Calculated properties

We ran one-shot HSE06 on r²SCAN+rVV10 orbitals and geometries on a free-standing (001) film of 6 cation layers cut from polar orthorhombic (Pca21) HfO2 (polar axis c, 1×2 cell, with 2 × (OH⁻ added on the positive face and H⁺ added on the negative face), doped with 1 Al for Hf and 1 interstitial H per 52 Å² cell, dopants in the outermost cation layer at the polarization's negative face) (remark: not checked against measurements) and found that its dissolution energy of aluminium from α-alumina and H₂O, with monoclinic HfO₂ as by-product is -0.907 eV per Al. We ran one-shot HSE06 on r²SCAN+rVV10 orbitals and geometries on an unsupported (101) nanosheet comprising 6 cationic layers of t-ZrO₂ (P42/nmc) (planes indexed in a 3.6 × 3.6 × 5.2 Å lattice, bare surfaces, 2 aluminum replacing zirconium and 1 oxygen vacancy per 45 Å² cell, dopants in the middle of the film) (remark: not checked against measurements; the doped film is only metastable) and found that its Al solution energy referenced to α-Al2O3 and m-ZrO₂ is 1.156 eV per Al.